DFT results

Within PBEsol+DMFT at 600 K with a fixed double counting, paramagnetic, Cr₅CoGa₃ intermetallic (space group No. 107) (double counting: fixed, bands: pbesol, kelvin: 600) is found to have a charge gap of the paramagnetic DMFT solution of 0.0 eV, a DMFT mass enhancement of 2.48, a γ_DMFT per f.u. of 81.3 mJ/(mol K²), a long-time local moment from DMFT of 1.73 Bohr magnetons and a DMFT instantaneous local magnetic moment of 2.68 Bohr magnetons.
cubic SrCuO₃ (double counting: following, bands: pbesol, kelvin: 600) was studied in PBEsol+DMFT at 600 K, paramagnetic, where its charge gap of the paramagnetic DMFT solution equals 0.0 eV, its DMFT mass enhancement equals 1.06, its γ_DMFT per f.u. equals 2.6 mJ/(mol K²), its largest long-lived local moment of the paramagnet along a single axis from dynamical mean-field theory equals 0.05 Bohr magnetons and its maximum instantaneous local moment along a single axis (DMFT) equals 0.90 Bohr magnetons.
Co₃PdCu₄ intermetallic (space group No. 123) (double counting: fixed, bands: pbesol, kelvin: 600) was studied in PBEsol+DMFT at 600 K with a fixed double counting, paramagnetic, where its charge gap of the paramagnetic DMFT solution equals 0.0 eV, its DMFT mass enhancement equals 2.40, its γ_DMFT per f.u. equals 57.4 mJ/(mol K²), its largest long-lived local moment of the paramagnet along a single axis from dynamical mean-field theory equals 1.00 Bohr magnetons and its maximum instantaneous local moment along a single axis (DMFT) equals 1.67 Bohr magnetons.
barium cobalt nitride (BaCoN) (space group No. 63) (double counting: fixed, bands: pbesol, kelvin: 600) was studied in PBEsol+DMFT at 600 K with a fixed double counting, paramagnetic, where its charge gap of the paramagnetic DMFT solution equals 0.0 eV, its DMFT mass enhancement equals 3.57, its γ_DMFT per f.u. equals 37.5 mJ/(mol K²), its largest long-lived local moment of the paramagnet along a single axis from dynamical mean-field theory equals 1.05 Bohr magnetons and its maximum instantaneous local moment along a single axis (DMFT) equals 1.69 Bohr magnetons.
Within r²SCAN+DMFT at 600 K with a fixed double counting, paramagnetic, L21 Mn₂VSi (double counting: fixed, bands: r2scan, kelvin: 600) is found to have a charge gap of the paramagnetic DMFT solution of 0.0 eV, a DMFT mass enhancement of 1.38, a γ_DMFT per f.u. of 9.6 mJ/(mol K²), a largest long-lived local moment of the paramagnet along a single axis from dynamical mean-field theory of 0.27 Bohr magnetons and a maximum instantaneous local moment along a single axis (DMFT) of 1.82 Bohr magnetons.
Within r²SCAN+DMFT at 600 K with a fixed double counting, paramagnetic, sodium rhodium hydride (Na₂RhH₂) (space group No. 139) (double counting: fixed, bands: r2scan, kelvin: 600) is found to have a charge gap of the paramagnetic DMFT solution of 0.0 eV, a DMFT mass enhancement of 1.23, a γ_DMFT per f.u. of 2.3 mJ/(mol K²), a largest long-lived local moment of the paramagnet along a single axis from dynamical mean-field theory of 0.10 Bohr magnetons and a maximum instantaneous local moment along a single axis (DMFT) of 1.02 Bohr magnetons.
Within PBEsol+DMFT at 600 K, paramagnetic, lanthanum manganese nitride (La₅Mn₃N₈) (space group No. 47) (double counting: following, kelvin: 600) is found to have a charge gap of the paramagnetic DMFT solution of 0.0 eV, a largest long-lived local moment of the paramagnet along a single axis from dynamical mean-field theory of 3.70 Bohr magnetons and a maximum instantaneous local moment along a single axis (DMFT) of 3.87 Bohr magnetons.
Within PBEsol+DMFT at 600 K with a fixed double counting, paramagnetic, NbMnP (space group Pnma) (double counting: fixed, bands: pbesol, kelvin: 600) is found to have a charge gap of the paramagnetic DMFT solution of 0.0 eV, a DMFT mass enhancement of 3.20, a γ_DMFT per f.u. of 40.2 mJ/(mol K²), a largest long-lived local moment of the paramagnet along a single axis from dynamical mean-field theory of 1.40 Bohr magnetons and a maximum instantaneous local moment along a single axis (DMFT) of 2.35 Bohr magnetons.
Within PBEsol+DMFT at 600 K with a fixed double counting, paramagnetic, titanium tritelluride (space group No. 11) is found to have a charge gap of the paramagnetic DMFT solution of 0.0 eV, a DMFT mass enhancement of 1.08, a γ_DMFT per f.u. of 4.2 mJ/(mol K²), a DMFT instantaneous local magnetic moment of 1.59 Bohr magnetons and a long-time local moment from DMFT of 0.06 Bohr magnetons.
Within PBEsol+DMFT at 600 K with a fixed double counting, paramagnetic, SmFe₄Al₈ intermetallic (space group No. 1) (double counting: fixed, kelvin: 600) (remark: 4f levels left out; 4f moments left out) is found to have a charge gap of the paramagnetic DMFT solution of 0.0 eV, a long-time local moment from DMFT of 2.00 Bohr magnetons and a DMFT instantaneous local magnetic moment of 2.46 Bohr magnetons.
Within PBEsol+DMFT at 600 K with a fixed double counting, paramagnetic, WReCo₂ intermetallic (space group No. 38) (double counting: fixed, bands: pbesol, kelvin: 600) is found to have a charge gap of the paramagnetic DMFT solution of 0.0 eV, a DMFT mass enhancement of 1.60, a γ_DMFT per f.u. of 19.2 mJ/(mol K²), a long-time local moment from DMFT of 0.40 Bohr magnetons and a maximum instantaneous local moment along a single axis (DMFT) of 1.53 Bohr magnetons.
Within r²SCAN+DMFT at 600 K with a fixed double counting, paramagnetic, cobalt silicide (Co₃Si₅) (space group No. 166) (double counting: fixed, bands: r2scan, kelvin: 600) is found to have a charge gap of the paramagnetic DMFT solution of 0.0 eV and a DMFT mass enhancement of 1.11.